Computed values

| crystal | symmetry | functional | volume per atom [Å³/atom] |
|---|---|---|---|
| Sc2InAlN4 (scandium indium aluminum nitride) | #99 | r2SCAN+D3(BJ) | 11 |
| Al2Rb2Se3S | #1 | HSE | 32 |
| Ga3InTeSe3 | #8 | r2SCAN+D3(BJ) | 27 |
| Nb5W3 intermetallic | #65 | rVV10 | 18 |
| Sc4AlBiN2 | Amm2 | r²SCAN | 17 |
| Hf6MnZn5 intermetallic | #71 | r²SCAN | 17 |
| Zr4Pt2NiPd intermetallic | #6 | r²SCAN | 19 |
| V5Ru3 intermetallic | #65 | GGA-PBEsol | 13 |
| IrCo3Ce2B4C2 | #21 | GGA-PBEsol | 11 |
| YAu4Sn intermetallic | #123 | PET-OMat-S (machine-learned potential) | 21 |
| K2PdTe2 (potassium palladium telluride) | #36 | MACE-MPA-0 (machine-learned potential) | 35 |
| BiSe2 | C2/m | rVV10 | 29 |
| Ba4SrAu2O8 (barium strontium gold oxide) | #139 | SevenNet-l3i5+D3(BJ) (machine-learned potential) | 17 |
| Mg7CdSi4 | P-43m | GGA-PBEsol | 21 |
| Sr2GdO4 | Pbam | GGA-PBEsol | 16 |
| Ra2GeO4 | #139 | PET-MAD-S 1.6 (machine-learned potential) | 16 |
| Ba4AsP | #123 | GGA-PBEsol | 37 |
| Co2Ni4Al9 intermetallic | #146 | r²SCAN | 13 |
| Hf2Pt2InSb | I-42d | r2SCAN+D3(BJ) | 21 |
| Sn4Zn4AsP5Sb2 | #1 | SevenNet-0 (machine-learned potential) | 26 |
| Mo2CrRuN4 (molybdenum chromium ruthenium nitride) | #156 | SevenNet-0 (machine-learned potential) | 10 |
| MgCuZn2Se4 (magnesium copper zinc selenide) | #121 | PET-OMat-S (machine-learned potential) | 24 |
| TiVCrMn intermetallic | #99 | SevenNet-0 (machine-learned potential) | 13 |
| Ta10W intermetallic | #12 | PET-MAD-S 1.6 (machine-learned potential) | 18 |